Simulation summary

r2SCAN gives strontium palladium gold antimonide (Sr2Pd4AuSb3) (No. 115) a resistivity times mean free path along worst axis of 27.3 ×10⁻¹⁶ Ω m².
r2SCAN predicts that lanthanum manganese nitride (La3Mn2N5) (No. 71) has a bulk modulus of 148 GPa.
r2SCAN+rVV10 predicts that Tl5Te2Br (No. 140) has a hole mass (in the ab plane) of 0.25 m_e and a hole mass (along c) of 0.23 m_e.
r2SCAN predicts that intermetallic La3Ni2In3 (No. 12) has an elastic constant (C46) of -2.1 GPa.
r2SCAN gives Ca4Pd2Cu (Cm) a mean Bader basin volume (Ca) of 17.4 Å³, a mean Bader basin volume (Pd) of 39.1 Å³ and a mean Bader basin volume (Cu) of 37.4 Å³.
GW (G₀W₀@r2SCAN) gives SrMg2Sb2 (P-3m1) a calculated band gap of 1.95 eV.
r2SCAN predicts that lanthanum indium germanide (La2In5Ge) (No. 55) has an absorption of a small sphere in water (400 to 700 nm) of 16 μm²/μm³ and an absorption of a small sphere in water (700 to 1350 nm) of 3.3 μm²/μm³.
r2SCAN+rVV10 gives LaCu2Sb2O4Se2 (I4/mmm) a unscreened plasma energy of free electrons of 2.01 eV, a least unscreened plasma energy over polarisations of 0.58 eV, a lowest plasmon of 1.11 eV, a width of clear window above plasmon of 0.20 eV, a sunlight absorbed by an opaque piece of 70 % and a daylight through a 10 nm film of 62 %.